Calculated properties

Formula & Space group & Case & Method & Remark & Result \\
\hline
Li$_2$BaZrO$_4$ & I-42m & - & MGGAC & - & directionally averaged hole effective mass (harmonic mean) 1.637 mₑ \\
Sc$_2$RuCd$_2$ & I4/mmm & - & PET-OMat-S (machine-learned potential) & - & K$_0$ 70 GPa \\
Rb$_4$Li$_2$BiSb & Amm2 & +3% uniaxial strain along [001] & HSE12 & - & computed band-gap energy 1.2 eV \\
ordered Ta$_{0.75}$Nb$_{0.25}$As & C2 & - & PET-OMAD-S (machine-learned potential) & - & transverse wave speed c$_T$ in a polycrystalline solid 2.766 km/s; Debye temperature Θ$_D$ from the average sound velocity 356.3 K \\
Li$_2$YAlSe$_2$S$_2$ & C2 & - & MACE-MPA-0 (machine-learned potential) & without LO-TO splitting & top zone-centre optical mode 387 1/cm \\
Ti$_2$PtAl$_3$ & Cmmm & - & vdW-DF3-opt1 & - & N(E) within ~0.2 eV of E$_F$ 0.673 states/eV per atom \\
Mg$_2$Pd$_2$Sn & Immm & on the lattice of Mg2Pd2Ga & PET-OMat-S (machine-learned potential) & - & lowest q = 0 optical phonon frequency ν$_{opt}$ (minus sign if imaginary) -50.06 1/cm \\
GeSeH$_2$ & Cm & on the lattice of GeSH2 & vdW-DF3-opt2 & - & computed E$_g$ (direct) 2.573 eV \\
BaLa$_2$O$_4$ & Fd-3m & - & DFT-PBEsol & - & atomic volume 20 Å³ per atom \\
CuAg$_2$O & C2/m & - & HSE12 & doubtful & computed band-gap energy 0.2 eV \\
hexagonal Ni$_3$In & - & -2.4% uniaxial strain along [1-100], other dimensions held & DFT-PBEsol & without LO-TO splitting & top zone-centre optical mode 283 1/cm \\
CaNi$_4$O$_8$ & R-3m & -1% uniaxial strain along [0001] & PET-OMat-S (machine-learned potential) & - & atomic volume 12 Å³ per atom \\